| Formula | Space group | System | Method | Remark | Energy of substitution [eV] |
|---|---|---|---|---|---|
| trigonal InSc2N3 | P-3m1 | Cd on the In site, 1 in 8 | DFT-r2SCAN | doubtful | 1.8 |
| cubic perovskite potassium magnesium hydride | - | Rb on the K site, 1 in 8 | SevenNet-0 (machine-learned potential) | - | 0.2 |
| trigonal Al3PAsSb | P3m1 | Sn on the P site, 1 in 4 | PET-OMat-S+D3(BJ) (machine-learned potential) | - | 2.0 |
| hcp magnesium metal | - | Li substitutional, 1 in 36 | DFT-PBEsol | doubtful | -0.1 |
| Al6As5Sb | P3m1 | Sn substituting for As (site 2 of 5), 1 in 20 | MACE-MPA-0 (machine-learned potential) | - | 1.7 |
| orthorhombic ordered TiSi0.75Ge0.25 | Fmmm | Ga on the Ge site, 1 in 4 | DFT-PBE | - | 0.0 |
| trigonal AlBN2 | P3m1 | Si on the Al site, 1 in 9 | WC | doubtful: it includes the strain energy of another functional's geometry | 2.3 |
| trigonal WNbSSe3 | P3m1 | vanadium on the W site, 1 in 4 | PET-OMAD-S (machine-learned potential) | doubtful: it includes the strain energy of another functional's geometry | -0.4 |
| TiTaNi4 | F-43m | Hf substituting for Ti, 1 in 4 | DFT-PBE | - | -0.3 |
| monoclinic ordered In0.25Al0.75P0.25As0.75 | Cm | Sn on the In site, 1 in 4 | DFT (LDA) | doubtful: it includes the strain energy of another functional's geometry | 1.1 |
| monoclinic ordered Hf0.25Ti0.75Si | Pm | Zr on the Hf site, 1 in 4 | PET-OMAD-S (machine-learned potential) | - | -0.2 |
| rhombohedral ordered Mg0.5Zn0.5O | R-3m | Cl on the O site, 1 in 14 | PBE+D3 | doubtful: it includes the strain energy of another functional's geometry | 4.9 |
| TiMo2ReS8 | Pmm2 | N substituting for S (next to 2 Mo and 1 Ti), 1 in 16 | MACE-MPA-0 (machine-learned potential) | doubtful: it includes the strain energy of another functional's geometry | 1.3 |
| rhombohedral ordered Ge0.125Si0.875 | R3m | P on the Si site (site 6 of 7), 1 in 28 | MACE-MPA-0 (machine-learned potential) | - | 0.0 |
| WMoSTe3 | P3m1 | Bi substituting for Mo, 1 in 4 | vdW-DF-cx | doubtful: it includes the strain energy of another functional's geometry | 3.2 |
| trigonal lanthanum yttrium oxide | P-3m1 | Cl on the O site (next to 4 Y), 1 in 18 | MACE-MPA-0 (machine-learned potential) | - | 3.5 |